compound; space group; case; theory; remark; result
ordered Ta₁.₅Nb₀.₅WAg; Pmm2, orthorhombic; in the Ta₃NbW₂Ru₂ lattice; r²SCAN+rVV10; -; density of states within about 0.2 eV of the Fermi level 0.802 states/eV per atom
YTiPtPd; F-43m; on the lattice of YScPtPd; MS2; -; "density of states within about 0.2 eV of the Fermi level 1.143 states/eV per atom; mean Fermi velocity 3.162 10⁵ m/s"
Au-Ag-In-Sn compound AuAgIn₃Sn; Pmm2, orthorhombic; pressure: 4.5 GPa; DFT-LDA; -; density of states within about 0.2 eV of the Fermi level 0.357 states/eV per atom
SSiY₂; R-3m, rhombohedral; -; r2SCAN meta-GGA; -; "density of states within about 0.2 eV of the Fermi level 0.231 states/eV per atom; mean Fermi velocity 4.773 10⁵ m/s; shear modulus (Hill average) 46.34 GPa; Young's modulus (Hill average) 115.0 GPa; elastic constant C11 123.2 GPa; elastic constant C12 45.74 GPa"
Os4Al3Si; P4/mmm; on the lattice of Fe4Al3Si; DFT-LDA; -; density of states within about 0.2 eV of the Fermi level 0.438 states/eV per atom
Au-Ag compound Au₃Ag₂; I4/mmm, tetragonal; -; DFT-LDA; doubtful; density of states within about 0.2 eV of the Fermi level 0.239 states/eV per atom
TiP (titanium monophosphide); R3m, rhombohedral; -; DFT-LDA; -; "density of states within about 0.2 eV of the Fermi level 0.367 states/eV per atom; mean Fermi velocity 2.728 10⁵ m/s; Drude plasma energy (mean over directions) 2.072 eV; Drude plasma energy (in the basal plane) 2.298 eV; resistivity times mean free path, ρλ (mean over directions) 33.35 10⁻¹⁶ Ω m²; resistivity times mean free path, ρλ (in the basal plane) 27.38 10⁻¹⁶ Ω m²"
Ba-Cd-Cu-Zn compound BaCdCu₂Zn; I-4m2, tetragonal; -; BEEF-vdW; -; density of states within about 0.2 eV of the Fermi level 0.476 states/eV per atom
Ir-Cu compound IrCu₃; P-6m2, hexagonal; -; r2SCAN meta-GGA; -; "density of states within about 0.2 eV of the Fermi level 0.619 states/eV per atom; Drude plasma energy (mean over directions) 7.238 eV; Drude plasma energy (in the basal plane) 7.810 eV; Drude plasma energy (along c) 5.932 eV; resistivity times mean free path, ρλ (mean over directions) 7.123 10⁻¹⁶ Ω m²; resistivity times mean free path, ρλ (in the basal plane) 6.019 10⁻¹⁶ Ω m²"
Cu₂ZnSnS₄ (copper zinc tin sulfide); P-42m, tetragonal; under biaxial strain of -3.6% in the (001) plane; DFT (PBEsol); -; "density of states within about 0.2 eV of the Fermi level 0.063 states/eV per atom; energy relative to the unstrained cell 14.66 meV/atom; mean in-plane stress, positive in tension -3.447 GPa"
calcium silver germanide CaAg₂Ge₂; I4/mmm, tetragonal; +2% [110] uniaxial strain, lateral dimensions fixed; OFR2; -; "density of states within about 0.2 eV of the Fermi level 0.295 states/eV per atom; energy relative to the unstrained cell 1.662 meV/atom; uniaxial stress, positive in tension 1.742 GPa"
ordered Ta₀.₅Nb₁.₅CSb; P3m1, trigonal; -; mBEEF; -; density of states within about 0.2 eV of the Fermi level 0.522 states/eV per atom